First-principles data

We ran HSE06 on r2SCAN geometries on an In atom (bonded to 6 O; 3.83 Å from the defect) (the higher in coupling of 2 such) at an O vacancy holding one H (charge +1; as H on metal; the missing O was bonded to 2 In and 1 Zn; nearest metals In at 2.0 Å, In at 2.1 Å, Zn at 2.2 Å, Zn at 3.1 Å and Ga at 3.2 Å) in amorphous InGaZnO$_{4}$ with a low mass density of 5.24 g cm⁻³ (remark: such values missed their lab check, which had only other elements; a learned potential made the glass) and found that its nuclear quadrupole interaction constant C_Q(¹¹⁵In) is 71 MHz. We ran DLPNO-CCSD(T)/CBS//B3LYP-D4 plus ωB97M-V/SMD solvation on Si-C bond breaking in the Si(OH)$_{3}$-CH$_{2}$SiH$_{3}$ model cluster for SiC or SiCO (etchant: HF, solvent: water) (1 further explicit water, etchant at 1 mol/L, dissociative path) (remark: this method missed its lab check) and found that its largest free energy barrier at 25 °C measured from the reactants or any preceding minimum is 175.3 kJ/mol and its log10 of the reaction rate per bond in 1/s from the Eyring equation at 25 °C with 1 M etchant is -17.9. When the reaction acac* → CH3CCHC(CH3)O* + O* on Al-terminated θ-CuAl2(001) (acac: acetylacetonate) is calculated with optB88-vdW//rev-vdW-DF2 (remark: not checked against measurements; the surface itself rearranges), the Δ$_{r}$E for separately adsorbed species is -1.30 eV. We ran rev-vdW-DF2 on r2SCAN+rVV10 geometries on Ir adatom on a free-standing 1H-MoSe$_{2}$ monolayer containing a single top-layer Se vacancy (remark: the same calculation in r2SCAN+rVV10 missed its lab check) and found that its binding energy at the most stable site, relative to the free atom (positive = bound) is 5.94 eV, its E$_{TS}$ (through-sheet penetration, free atom = 0) is -2.78 eV, its energy at the global minimum site vs. adatom on the pristine sheet is -2.78 eV and its ΔE$_{TS}$ for passing through the sheet (ref. adatom on pristine sheet) is 0.38 eV.